According to r²SCAN+rVV10, Zn2Ge3Sn3O8 in P4mm (remark: doubtful: it includes the strain energy of another functional's geometry) has a formation energy per atom of -1.24 eV atom⁻¹.
According to DFT (LDA), Tl2Ga2SSe3 in P3m1 (remark: doubtful: it includes the strain energy of another functional's geometry) has a formation energy per atom of -0.33 eV atom⁻¹.
At the DFT-PBEsol level, Ba2OsAlSe6 in Fm-3m shows a formation energy per atom of -0.80 eV atom⁻¹.
At the DFT-PBEsol level, ZrMnGa2 in Cmmm shows a formation energy per atom of -0.32 eV atom⁻¹.
At the DFT-PBE level, Nb2VRh9 in P6_3/mmc shows a formation energy per atom of -0.46 eV atom⁻¹.
At the TPSS level, NbMo5IrPt in Pmm2 (remark: doubtful: it includes the strain energy of another functional's geometry) shows a formation energy per atom of -0.12 eV atom⁻¹.
According to SevenNet-l3i5 (machine-learned potential), CdZnSn2O6 in R3 has a formation energy per atom of -1.46 eV atom⁻¹.
According to DFT-r2SCAN, HfTi2Nb3N6 in C2/m (remark: doubtful: it includes the strain energy of another functional's geometry) has a formation energy per atom of -1.53 eV atom⁻¹.
At the DFT-PBEsol level, Ti2SiSn in Pmmm shows a formation energy per atom of -0.37 eV atom⁻¹.
At the WC level, Ba3Ti2ZrO9 in Cmmm shows a formation energy per atom of -3.50 eV atom⁻¹.
According to DFT-PBE, TaNbMo2 in Pmmm has a formation energy per atom of -0.09 eV atom⁻¹.
At the DFT (LDA) level, LaPtSi in I4_1md shows a formation energy per atom of -1.15 eV atom⁻¹.